- trigonal zirconium tin sulfide (Zr2Sn3S10) [P-3m1, trigonal], aluminum dopant on a tin site (Al_Sn) (site 2 of 2), substituted fraction x = 1/9: r2SCAN+D3(BJ) a 3.660 Å, unit-cell parameter c 28.88 Å, ⟨d⟩ from the doped site to its 6 NNs 2.447 Å, per-atom volume change ΔV/V0 -2.398 %
- hexagonal niobium cobalt phosphide (NbCoP) [P-62m, hexagonal], (10-10) surface, thickness t = 5.2 Å: GGA-PBEsol electron work function 4.0 eV
- monoclinic francium silver fluoride (FrAgF5) [C2/m, monoclinic]: PET-MAD-S 1.6 (machine-learned potential) enthalpy of formation -1.7 eV atom⁻¹
- Cu2ZnSiS4 [Pmn21]: B1WC theoretical widest DOS gap near the Fermi level EF 2.522 eV, theoretical energy of the lowest unoccupied state relative to the highest occupied state 2.522 eV; vs expt.: band gap = 3.25 eV (orthorhombic, wurtzite-derived)